Crystal & Space group & Functional & Remark & Mean altermagnetic splitting in HSE06 [eV] \\
\hline
BaNiS2 & I212121 & a study of an altermagnet's splitting in HSE06 (with r2SCAN's k-mesh correction) & - & 0.051 \\
CsMnGaF$_{6}$ & #74 & a study of an altermagnet's splitting in HSE06 (with r2SCAN+U's k-mesh correction) & - & 0.010 \\
Cu$_{2}$NiF$_{6}$ & #14 & a study of an altermagnet's splitting in HSE06 (with r2SCAN+U's k-mesh correction) & from a coarse k-mesh & 0.035 \\
Cr3O2F5 & C2/c & a study of an altermagnet's splitting in HSE06 (with r2SCAN+U's k-mesh correction) & - & 0.028 \\
NaScCl$_{3}$ & #70 & a study of an altermagnet's splitting in HSE06 (with r2SCAN's k-mesh correction) & - & 0.117 \\
orthorhombic F6 Fe1 Ga1 & Imma, no. 74 & a study of an altermagnet's splitting in HSE06 (with PBE+U's k-mesh correction) & - & 0.024 \\
NiTeO$_{4}$ & #14 & a test of r2SCAN's magnetic order (no splitting calculated) & - & 0.000 \\
Mn$_{2}$OSe & #115 & a study of an altermagnet's splitting in HSE06 (with r2SCAN+rVV10's k-mesh correction) & - & 0.602 \\
LiCuMnSe$_{2}$ & #82 & a study of an altermagnet's splitting in HSE06 (with r2SCAN's k-mesh correction) & from a coarse k-mesh & 0.104 \\
MoClF$_{2}$ & #9 & a test of r2SCAN+U's magnetic order (no splitting calculated) & - & 0.000 \\
MnFeO$_{3}$ & #5 & a study of an altermagnet's splitting in HSE06 (with PBE+U's k-mesh correction) & - & 0.059 \\
perovskite ytterbium chromite & - & a study of an altermagnet's splitting in HSE06 (with r2SCAN+U's k-mesh correction) & from a coarse k-mesh & 0.024 \\